Simulation summary

ZnPd3Y2Si4 in P-4m2 | DFT-LDA | DOS near E_F (about ±0.2 eV) 0.295 states/eV per atom
GaAlSc6O2 in Fmmm | DFT (PBEsol) | volume 16.5 Å^3/atom
ZnHg2BeTe4 in P-4m2 | HSE12 | computed E_g^dir 1.507 eV
In4YLa3 in P4/mmm, +4.5% uniaxial strain along [100], other dimensions held | DFT (r2SCAN) | mean nearest-neighbor separation 3.406 Å | d_min(In–first shell) 3.299 Å | longest In–neighbour distance in the first coordination sphere 4.135 Å
TaV8 in I4/mmm, -0.75% biaxial strain in the (001) plane | DFT (r2SCAN) | volume 13.8 Å^3/atom
CaCu2SiTe4 in I-42m | DFT (r2SCAN) | ρ 4.955 g/cc | mean nearest-neighbor separation 2.621 Å | lattice constant a 6.542 Å | c 11.05 Å | average of the 4 shortest interatomic distances from the Ca site 3.064 Å
YLaSi2O7 in C2/c, C2 order with 33% unlike pairs | DFT (r2SCAN) (remark: doubtful) | directionally averaged hole effective mass (harmonic mean) 2.109 m_0
Al4NP2Sb in Pmm2 | DFT (r2SCAN) | volume 19.1 Å^3/atom
Co2NiPt3 in P3m1 | MACE-MPA-0 (machine-learned potential) | C44 38.06 GPa | Poisson's ratio from the Hill-averaged bulk and shear moduli 0.363 | longitudinal sound speed in the polycrystalline material 4.522 km/s | v_t (polycrystal) 2.099 km/s | elastic Debye temperature θ_D 293.8 K
molybdenum diselenide in P2_1/m | r2SCAN+D3(BJ) | volume 21.3 Å^3/atom
beta-acetonitrile (C2H3N) in Cmc2_1, at 2 GPa | rVV10 | directionally averaged hole effective mass (harmonic mean) 1.468 m_0
Al6AgPtRu2 in Amm2 | BEEF-vdW | DOS near E_F (about ±0.2 eV) 0.156 states/eV per atom
In2Ni3PdZr2 in P-4m2 | DFT (PBEsol) (remark: without LO-TO splitting) | highest phonon wavenumber at q = 0 (without LO–TO splitting) 209 1/cm
Mg4YSe5 in I4/mmm | PET-OMAD-S (machine-learned potential) (remark: without LO-TO splitting) | highest phonon wavenumber at q = 0 (without LO–TO splitting) 251 1/cm
InSc2YC in P4/mmm | MACE-MPA-0 (machine-learned potential) (remark: without LO-TO splitting) | highest phonon wavenumber at q = 0 (without LO–TO splitting) 356 1/cm
Fe2Co7Pt3 in Cm, -2% biaxial strain in the (001) plane | HSE12s | computed E_g 0.00 eV
C2As2F12N2Te4 in P2_1/c, at 4 GPa | rev-vdW-DF2 (remark: doubtful) | directionally averaged hole effective mass (harmonic mean) 1.935 m_0
HRhS2 in Pmn2_1, +1.6% biaxial strain in the (010) plane | rev-vdW-DF2 | energy difference ΔE with respect to the unstrained lattice 4.209 meV per atom | mean biaxial stress (tension positive) 2.629 GPa
Mg3Zn2S2Te3 in Imm2 | DFT-LDA | computed E_g^dir 1.440 eV
Ga6Sr4O12S in I-43m | DFT (PBEsol) | formation energy from the elements -2.27 eV atom⁻¹
RhLi7 in Fm-3m | hybrid DFT (HSE06) | computed E_g 0.00 eV
NbLu2LiO6 in P2_1/c, -0.8% biaxial strain in the (010) plane | DFT (r2SCAN) | volume 11.4 Å^3/atom
Cs2AlGaC4O12 in P-1, +2% uniaxial strain along [100] | RS-DDH | photon energy at which the absorption coefficient reaches 10 μm⁻¹ 8.914 eV | reflectivity R(λ = 589 nm) 4.651 % | refractive index n (λ = 589 nm) 1.550 | extinction coefficient k at 589 nm 0.000 | refractive index n (λ = 193 nm) 1.655 | extinction coefficient k at 193 nm 0.000
Sn4CuNi2Co in P3m1 | hybrid DFT (HSE06) | DOS near E_F (about ±0.2 eV) 0.419 states/eV per atom
LaYSbAs in R3m | WC (remark: doubtful: it includes the strain energy of another functional's geometry) | formation energy from the elements -1.38 eV atom⁻¹
HgCdTl4Si2Se8 in P-42m | SCAN (remark: doubtful) | extinction coefficient k at 589 nm 0.427
NiGe3S4 in Pmmm | DFT (PBEsol) | volume 16.9 Å^3/atom
GaCd2LiTe4 in I-42m | hybrid DFT (HSE06) | formation energy from the elements -0.67 eV atom⁻¹
Be2STe in I-42d | DFT (r2SCAN) | bulk modulus B 75 GPa
ZrAg3KSe2S2 in Cmm2, +3% biaxial strain in the (001) plane, other dimensions held | hybrid DFT (HSE06) | electron effective mass m* 0.34 m_0
Sn2Ag2YCa in P-3m1 | hybrid DFT (HSE06) | computed E_g 0.00 eV
hexagonal iron germanide, +3% uniaxial strain along [0001], other dimensions held | DFT (r2SCAN) | mean nearest-neighbor separation 2.516 Å | d_min(Fe–first shell) 2.494 Å | longest Fe–neighbour distance in the first coordination sphere 2.560 Å